{"formula": "V2Ru2Ga", "sg": "Cmcm", "case": "(110) surface, 8.9 Å film", "xc": "DFT-LDA", "remark": "doubtful: it includes the strain energy of another functional's geometry", "γ_surf [J/m^2]": 3.26}
{"formula": "hexagonal Sc2CoAl3", "sg": "P6_3/mmc", "xc": "DFT (PBEsol)", "density of electronic states g(E) within roughly 0.4 eV on either side of the Fermi level [states/eV per atom]": 0.754, "G_H [GPa]": 81.27, "VRH Young's modulus [GPa]": 196.0, "elastic stiffness coefficient c11 [GPa]": 206.3, "elastic stiffness coefficient c12 [GPa]": 59.94, "elastic stiffness coefficient c13 [GPa]": 59.28}
{"formula": "gamma-Ti3O5", "case": "W atom occupying a Ti lattice site (WTi) (site 1 of 2), 4.17% W doping", "xc": "r²SCAN+SOC", "remark": "doubtful: a missing or small moment may come from starting with too little spin, or none", "density of electronic states g(E) within roughly 0.4 eV on either side of the Fermi level [states/eV per atom]": 0.620}
{"formula": "Cs4AgBr3", "sg": "Cmmm", "xc": "r2SCAN meta-GGA", "volume per atom [Å^3/atom]": 50.3}
{"formula": "In3Ga2P2As3", "sg": "Cm", "xc": "MACE-MPA-0 (machine-learned potential)", "wavenumber of the lowest-lying optical phonon at the Brillouin zone centre (negative if imaginary) [cm-1]": 54.08}
{"formula": "CaLa2Zn", "sg": "P4/mmm", "case": "neutral La-on-Ca antisite, 32-atom cell, from the pure elements", "xc": "PET-OMat-S (machine-learned potential)", "formation energy E_f [eV]": 0.03}
{"formula": "trigonal FeCoNi2", "sg": "P-3m1", "case": "(11-20) slab, slab thickness = 6.2 Å", "xc": "r2SCAN meta-GGA", "electron work function [eV]": 4.24}
{"formula": "trigonal Hf2NiCu3Al2", "sg": "P3m1", "case": "(11-20) slab, slab thickness = 4.1 Å", "xc": "vdW-DF", "electron work function [eV]": 4.02}